compound & space group & method & magnetic moment [μB per atom] \\
\hline
Li$_{10}$Hf$_{2}$MoN$_{8}$ & P2$_{1}$/m & DFT-r2SCAN & 0.00 \\
Th3Ru & Cmcm & DFT-PBEsol & 0.00 \\
Sr$_{2}$Au$_{3}$Ga$_{8}$ & I4/mmm & r²SCAN+rVV10 & 0.00 \\
HgAl2S4 & Fd-3m & DFT-HSE06 & 0.00 \\